{"compound": "Mn2Fe4AlIn5", "space_group": "I4/mmm", "method": "PBEsol+DMFT", "largest lasting moment of a d shell in the paramagnet [μB]": 3.225, "largest instantaneous moment of a d shell [μB]": 3.425}
{"compound": "Pd3WS3Se2", "space_group": "Cm", "method": "PBEsol+DMFT", "largest lasting moment of a d shell in the paramagnet [μB]": 0.053, "largest instantaneous moment of a d shell [μB]": 0.892, "mass enhancement of the quasiparticles": 1.031}
{"compound": "RhCu4Al5", "space_group": "P4/mmm", "method": "PBEsol+DMFT", "largest lasting moment of a d shell in the paramagnet [μB]": 0.048, "largest instantaneous moment of a d shell [μB]": 1.079, "mass enhancement of the quasiparticles": 1.023}
{"compound": "MoN2", "space_group": "P-6m2", "method": "PBEsol+DMFT", "largest lasting moment of a d shell in the paramagnet [μB]": 0.000, "largest instantaneous moment of a d shell [μB]": 1.664}
{"compound": "Tl2PdCl3Br", "space_group": "Amm2", "method": "PBEsol+DMFT", "largest lasting moment of a d shell in the paramagnet [μB]": 0.009, "largest instantaneous moment of a d shell [μB]": 0.808}
{"compound": "Fe2NiSi", "space_group": "Imm2", "method": "PBEsol+DMFT", "largest lasting moment of a d shell in the paramagnet [μB]": 2.337, "largest instantaneous moment of a d shell [μB]": 2.600}
{"compound": "Co4PtAl5", "space_group": "P4/mmm", "method": "PBEsol+DMFT", "largest lasting moment of a d shell in the paramagnet [μB]": 0.137, "largest instantaneous moment of a d shell [μB]": 1.318, "mass enhancement of the quasiparticles": 1.329}
{"compound": "Ti2SnS5Se", "space_group": "P3m1", "method": "PBEsol+DMFT", "largest lasting moment of a d shell in the paramagnet [μB]": 0.000, "largest instantaneous moment of a d shell [μB]": 1.451, "mass enhancement of the quasiparticles": 1.032}
{"compound": "Ti2CSi", "space_group": "P63/mmc", "method": "PBEsol+DMFT", "largest lasting moment of a d shell in the paramagnet [μB]": 0.098, "largest instantaneous moment of a d shell [μB]": 1.562, "mass enhancement of the quasiparticles": 1.098}
{"compound": "HfTaNb2Ge2", "space_group": "I4mm", "method": "PBEsol+DMFT", "largest lasting moment of a d shell in the paramagnet [μB]": 0.079, "largest instantaneous moment of a d shell [μB]": 1.696, "mass enhancement of the quasiparticles": 1.037}
{"compound": "CrHfAs2", "space_group": "P-3m1", "system": "(0001) plane strained biaxially by -2%", "method": "PBEsol+DMFT", "largest lasting moment of a d shell in the paramagnet [μB]": 3.220, "largest instantaneous moment of a d shell [μB]": 3.479}
{"compound": "Ta5Pd2", "space_group": "I4/mmm", "method": "PBEsol+DMFT", "largest lasting moment of a d shell in the paramagnet [μB]": 0.000, "largest instantaneous moment of a d shell [μB]": 0.803, "mass enhancement of the quasiparticles": 1.004}